At the DFT-LDA level, RuCo4Ni2 (Cm) (-0.8% biaxial strain in the (010) plane) shows a N(E) within ~0.2 eV of E_F of 1.420 states/eV per atom, a spin polarisation near the Fermi level of -19.48 % and a highest spin moment of any atom of 1.367 μB.
At the PET-MAD-S 1.6 (machine-learned potential) level, monoclinic Hg4SSeTe2 (Cm) shows a lowest q = 0 optical phonon frequency ν_opt (minus sign if imaginary) of 14.44 cm^-1.
According to DFT (PBEsol), cubic K4SnTe4 (potassium tin telluride) (P-43m) has an average volume per atom of 40.4 Å3/atom.
According to rev-vdW-DF2, rhombohedral Nb2S2TeSe (R3m) has a N(E) within ~0.4 eV of E_F of 0.757 states/eV per atom.
At the r2SCAN+rVV10 level, tetragonal SrMn2BiO6 (strontium manganese bismuth oxide) (I4mm) ([100] axis strained uniaxially by -3.6%) shows a magnetization M of 0.70 Bohr magnetons per atom.
At the HSE06@PBE level, tetragonal SrSnHf2O6 (strontium tin hafnium oxide) (P4/mmm) shows a calculated minimum direct band gap of 4.245 eV.
At the DFT (PBE) level, orthorhombic Zr3TiN2 (zirconium titanium nitride) (Imma) (ordered, space group Imm2) shows an average volume per atom of 15.2 Å3/atom.
According to vdW-DF-C09, tetragonal SrPbCl4 (strontium lead chloride) (P4/nmm) has a heat of formation of -2.04 eV atom⁻¹.